{"compound": "trigonal MnCu3Al6(11-20) slab", "space_group": "P3m1", "system": "4.1 Å film", "method": "HSE12s", "net spin moment [μ_B/atom]": 0.45}
{"compound": "monoclinic BaRuO4", "space_group": "P2_1/c", "system": "S(O) (site 4 of 4), 1 in 16", "method": "PBE0", "calculated largest gap near EF [eV]": 2.432, "calculated E_LUMO − E_HOMO [eV]": 2.432, "total spin moment per cell [Bohr magnetons]": 8, "highest spin moment of any atom [Bohr magnetons]": 0.957}
{"compound": "cubic MnAl (manganese aluminum)", "space_group": "Pm-3m", "system": "As(Mn), 1 in 16", "method": "DFT (LDA)", "density of states within about 0.4 eV of the Fermi energy [states/eV per atom]": 0.956, "spin polarization near the Fermi level [%]": -54.14, "total spin moment per cell [Bohr magnetons]": 24.48, "highest spin moment of any atom [Bohr magnetons]": 2.007}
{"compound": "trigonal Zr2Ti3NbN6", "space_group": "P3m1", "system": "Nb(Ti) (q = 0) (site 3 of 3), 48-atom cell, from the pure elements", "method": "MACE-MPA-0 (machine-learned potential)", "defect formation energy [eV]": 1.44}
{"compound": "SrBi2O4", "space_group": "C2/m", "system": "Pd substituting for Bi (site 2 of 2), 1 in 8", "method": "DFT-HSE06", "remark": "doubtful", "calculated largest gap near EF [eV]": 1.739}
{"compound": "TaAt4", "space_group": "C2/m", "system": "I substituting for At (site 3 of 3), 1 in 24", "method": "rVV10", "ΔE_sub [eV]": -0.56}
{"compound": "hexagonal Hf6PtIn2", "space_group": "P-62m", "system": "In(i) (q = 0), 27-atom cell, from the pure elements", "method": "DFT-PBEsol", "defect formation energy [eV]": 3.51}
{"compound": "tetragonal NbW2Mo5", "space_group": "I4/mmm", "system": "V(Mo) (q = 0) (next to 8 Mo), 32-atom cell", "method": "DFT-PBEsol", "density of states within about 0.4 eV of the Fermi energy [states/eV per atom]": 0.605}
{"compound": "orthorhombic La5SnGe2", "space_group": "Fmmm", "system": "V(Sn) (q = 0), 32-atom cell", "method": "DFT-r2SCAN", "density of states within about 0.4 eV of the Fermi energy [states/eV per atom]": 1.074}
{"compound": "hexagonal Hf3RhCoCuAl3", "space_group": "P-6", "system": "Co(Al) (q = 0), 27-atom cell", "method": "DFT-HSE06", "remark": "doubtful: the cells may be in different spin or electronic states, so their differences needn't come from the stated change", "total spin moment per cell [Bohr magnetons]": 3.137}
{"compound": "rhombohedral Mg4SeTe3(11-20) slab", "space_group": "R3m", "system": "4.5 Å film", "method": "PBEsol+D3(BJ)", "electron affinity (EA) [eV]": 2.88}
{"compound": "orthorhombic CaNiSi2", "space_group": "Cmcm", "method": "DFT-r2SCAN", "atomic volume [A^3/atom]": 17.2}
{"compound": "La2Au4Ga3Al", "space_group": "C222", "system": "Zn substituting for Au (site 2 of 3), 1 in 12", "method": "PET-OMat-S (machine-learned potential)", "ΔE_sub [eV]": 0.32}
{"compound": "orthorhombic Zr4PtGa3", "space_group": "Pmm2", "system": "Ga(Pt) (q = 0), 32-atom cell", "method": "HSE12s", "density of states within about 0.4 eV of the Fermi energy [states/eV per atom]": 0.562}
{"compound": "monoclinic La6SbBi5", "space_group": "C2/m", "method": "HSEsol", "density of states within about 0.4 eV of the Fermi energy [states/eV per atom]": 0.116}
{"compound": "monoclinic Ga5NPAs3", "space_group": "Cm", "method": "DFT-HSE06", "smallest interatomic separation [Å]": 1.972}
{"compound": "orthorhombic Ge5Si3C2(100) slab", "space_group": "Imm2", "system": "5.4 Å film", "method": "DFT-HSE06", "remark": "doubtful: the cells may differ in a second way, such as a distortion that only some of them made, so their differences needn't come from the stated change", "density of states within about 0.2 eV of the Fermi energy [states/eV per atom]": 0.222}
{"compound": "rhombohedral Fe (iron)", "space_group": "R-3m", "system": "(0001) surface plane, 13.5 Å film", "method": "DFT-PBEsol", "avg. NN distance rNN [Å]": 2.351, "slab thickness between the outermost nuclei [Å]": 11.46, "smallest interatomic separation [Å]": 2.328}
{"compound": "rhombohedral Ba4ZrTa3O12", "space_group": "R-3m", "method": "DFT-r2SCAN", "calculated bandgap [eV]": 0.00}
{"compound": "Nb5In2", "space_group": "C2/m", "method": "optB88-vdW", "calculated bandgap [eV]": 0.00}
{"compound": "tetragonal Y2SiS", "space_group": "I4_1/amd", "method": "DFT (LDA)", "remark": "doubtful: it includes the strain energy of another functional's geometry", "formation energy per atom [eV/atom]": -1.55}
{"compound": "MgPbS2", "space_group": "R-3m", "system": "(11-20) surface, 3.9 Å film", "method": "r²SCAN+rVV10", "surface energy per unit area [J/m2]": 0.39}
{"compound": "tetragonal Zr4IrGa", "space_group": "I422", "method": "r²SCAN+SOC", "density of states within about 0.4 eV of the Fermi energy [states/eV per atom]": 0.995}
{"compound": "monoclinic CuInSTe", "space_group": "Cc", "system": "Br(Te), 1 in 8", "method": "r²SCAN+SOC", "remark": "doubtful: it includes the strain energy of another functional's geometry", "ΔE_sub [eV]": 0.44}